compound	symmetry	system	method	remark	result
amorphous-phase InGaZnO4	-	O atom (neighbours Zn at 1.84 Å (which has 3 O), Zn at 1.97 Å (5 O), In at 2.08 Å (5 O); 2.98 Å from the defect) at an O vacancy holding one H (charge +1; as H on metal; the missing O was bonded to 2 In, 1 Ga and 1 Zn; nearest metals Ga at 1.7 Å, In at 2.4 Å, Zn at 2.6 Å, In at 2.8 Å and Zn at 3.2 Å)	r2SCAN	such values missed their lab check; a learned potential made the glass; the sign means little, as η is near 1	¹⁷O C_Q 4.03 MHz; quadrupolar asymmetry parameter ηQ 0.88
cation-codoped polar orthorhombic ZrO2 containing Y (6.25% of cation sites) and Ta (6.25% of cation sites)	-	stress-free, one Zr28Y2Ta2O64 SQS, most favourable unconstrained ferroelectric reversal path identified in a cell of 32 f.u.	r2SCAN+rVV10	not checked against measurements	ΔEsw (switching barrier) 31.6 meV per formula unit
SiCH3* → CH3* + Si* on Cu(111)	-	-	optB88-vdW//rev-vdW-DF2	not checked against measurements	reaction energy with each species adsorbed separately 1.15 eV
V_N in a stack of (001) m-HfO2 between (001) TaN electrodes	-	electrode termination layer at interface 1, number of Ta neighbours = 5, sheet density 7.5×10¹³/cm²	r2SCAN	one site in one model; not checked against measurements	formation energy with EF at the electrode Fermi level, relative to N2 molecules 2.80 eV
the aqueous reaction CH3C(O)OOH + SiHF2(OH) → CH3COOH + SiF2(OH)2	-	undissociated molecules at 1 mol/L in pure water, no explicit solvent	ωB97M-V/C-PCM//B3LYP-D4	checked against only a few measurements	reaction free energy at 25 °C -442.7 kJ/mol
gaseous BMe(AsH3)	-	name: (arsine)(methyl)boron	ωB97M-V//ωB97X-D3(BJ)	not checked against measurements; a ground state's spin is unsure	IE_v 7.85 eV; AIE 6.58 eV
amorphous-phase In2O3	-	In atom (neighbours O at 2.13, 2.19, 2.20 and 2.23 Å; H at 1.76 Å; nearest metal In at 3.26 Å; 1.76 Å from the defect) at an O vacancy holding one H (charge -1; as H on metal; the missing O was bonded to 3 In; nearest metals In at 2.1 Å, In at 2.4 Å, In at 2.5 Å, In at 3.2 Å and In at 3.6 Å)	LAK ΔSCF on r2SCAN geometries	not checked against measurements; a learned potential made the glass; it may ionize in a larger cell; metals trap two of the electrons, and in HSE06 such forms are almost never as stable as charge +1; includes a lasting rearrangement of the glass; without the cell's charged background, about 0.2 eV higher per unit of positive charge	In 3d XPS binding energy shift vs. the mean over In atoms in the defect-free film 0.20 eV
gas-phase reaction MoH2Cp2 + cyclo[OSiH2OSiH2OSiH2] → MoH(OSiH2OSiH2OSiH3)Cp2	-	second reactant: a molecular model of a siloxane ring of three Si; surface modeled: silica	ωB97X-D3(BJ)	-	Δ‡S at 298 K and 1 bar (singlet PES, referenced to separated reactants) -170.8 J/(mol K); zero-point energy of the singlet transition state relative to the separated reactants 0.4 kJ/mol
alpha-Al2O3	R-3c	N on O's site next to N on O's site, in its lowest form at each charge	HSE06	the supercell may bias an open shell's anisotropy; not checked against measurements	(+2/+1) charge transition level above the VBM at -1.5% hydrostatic volume change 2.040 eV; (+2/+1) charge transition level above the VBM at +1.5% hydrostatic volume change 2.167 eV; defect level E(+2/+1) − Ev, (001) biaxial strain of -2% 1.874 eV; defect level E(+2/+1) − Ev, (001) biaxial strain of +2% 2.113 eV; Fermi level above EV at which the stable charge state changes between +2 and +1, for the lowest-energy defect orientation at -1% strain under uniaxial stress along [100] 2.056 eV; Fermi level above EV at which the stable charge state changes between +2 and +1, for the lowest-energy defect orientation at +1% strain under uniaxial stress along [100] 2.118 eV
ZrF4(s)	C2/c	etch reaction ZrF4(s) + 2 CO(g) → ZrF4(CO)2(g)	ωB97M-V//r2SCAN+rVV10	only r2SCAN+rVV10 has a lab check's verdict	overall ΔE per removed atom 2.08 eV
polar o-ZrO2 with 6.25% of the cations replaced by Gd and 1.56% of the O sites left vacant as compensation	-	-3% biaxial strain relative to the polar phase's (001) plane, lowest-energy orientation for this phase, one Zr30Gd2O63 SQS cell	r2SCAN	not checked against measurements	pseudocubic short-axis length 4.946 angstrom; median of the three pseudocubic lattice parameters 5.133 angstrom; long-axis lattice parameter of the pseudocubic cell 5.361 angstrom
surface reaction ZnF(ads) → Zn(ads) + F(ads) on Rh(111)	-	-	RPBE//rev-vdW-DF2	-	ETS − EIS, with the adsorbed reactant as initial state 0.94 eV